Simulation summary

formula, space group, case, theory, result
Cd2NF, I4_1/amd, -, r2SCAN+rVV10, V/N 14 A^3/atom
ordered Mg0.5Cd0.5F2, Cmc2_1, -, r2SCAN, "max. k_t² 16.0 %; e33,max 1.40 C m⁻²; dh 0.4 pC/N; minimum principal piezoelectric strain coefficient for a field along the polar axis -1.8 pC/N; highest piezoelectric coupling k² for thickness-shear vibration 73.3 %"
alpha-MgH2, P42/mnm, (100) surface, r2SCAN, E_surf 0.7 J m⁻²
KZnAs, P6_3/mmc, -, PBEsol, computed band gap 0.4 eV
BiPoF, R-3m, -, vdW-DF-cx, formation energy from the elements -1.1 eV/atom
Tl2FeBrF4, P4/mmm, -, HSE06, computed min. direct gap 2.86 eV
TlMgCl3, Pm-3m, -, PBEsol, crystallographic density Dx 4.63 g/cm³
TaMoS4, P3m1, -, rev-vdW-DF2, net magnetic moment μ 0.0 Bohr magnetons per atom
Cs3Na2H5, I4/mmm, -, HSE06, computed min. direct gap 3.71 eV
Be3PdS4, P4_2/mmc, "temperature: 300, bands: hse06, carriers: holes, doping: 19", "AMSET (r2SCAN's bands fitted to HSE06's, with spin-orbit coupling)", fraction of hole scattering due to polar phonons in the pure crystal at 300 K 94 %; hole drift mobility μ computed using AMSET at a carrier density of 10¹⁹ cm⁻³ and 300 K 18 cm2/V·s; AMSET electrical conductivity at 300 K for a hole concentration of 10¹⁹ cm⁻³ 28 S/cm; AMSET-predicted Seebeck coefficient α at nh = 10¹⁹ cm⁻³ and T = 300 K 493 μV K⁻¹
In2SiS3, P-1, -, r2SCAN+rVV10, net magnetic moment μ 0.0 Bohr magnetons per atom
SnBrF, P4/nmm, -, the Bethe-Salpeter equation (on r2SCAN's bands), S1 exciton binding energy (BSE) 0.151 eV; E(first non-dark singlet) − E(S1) 151 meV; singlet–triplet energy gap ΔEST 23.3 meV
defect chalcopyrite CdGa2Te4, -, -, HSE06, HSE06 band gap 2.01 eV
SrBeSiO4, I-4, -, HSE06, computed band gap 6.9 eV
Ba3CuZnSb3, P-6, -, r2SCAN, net magnetic moment μ 0.0 Bohr magnetons per atom
SrPd2In2, I4/mmm, -, r2SCAN, formation energy from the elements -0.6 eV/atom
PaSc2Zr4Ir3, P4/mbm, -, r2SCAN, net magnetic moment μ 0.0 Bohr magnetons per atom
Heusler Ni2HfAl, Fm-3m, -, r2SCAN, net magnetic moment μ 0.0 Bohr magnetons per atom
Ba3Ga3SbSi2O14, P321, -, r2SCAN, "max. k_t² 1.3 %; d33,max 5.0 pC/N; e33,max 0.43 C m⁻²; maximum e31,f 0.63 C m⁻²; maximum longitudinal piezoelectric voltage coefficient 53.5 mV m/N; maximum piezoelectric energy-harvesting FOM (e31,f)²/(ε_0ε_r) 4.4 GPa"
Li5NbAl2, R-3m, -, r2SCAN, formation energy from the elements 0.0 eV/atom
Pd2AgH2, P3m1, -, r2SCAN, net magnetic moment μ 0.0 Bohr magnetons per atom
KGaSn2O6, C2/m, -, r2SCAN, formation energy from the elements -1.9 eV/atom
NaMgSb, P4/nmm, -, r2SCAN with spin-orbit coupling, CB-edge spin splitting Δc from r2SCAN 0.000 meV; r2SCAN spin splitting at the valence band maximum 0.000 meV; linear spin-splitting coefficient at the conduction band minimum (r2SCAN) 0.00 eV Å; r2SCAN k-linear spin-splitting coefficient at the VBM 0.00 eV Å; r2SCAN VBM valley splitting 0.000 meV
SbBO3, P21/c, -, PBEsol, optical dielectric constant 3.81; lowest zone-center optical phonon frequency 41 1/cm; top of the phonon spectrum at Γ with the LO–TO correction applied 1444 1/cm; mean infrared-active phonon frequency 102 1/cm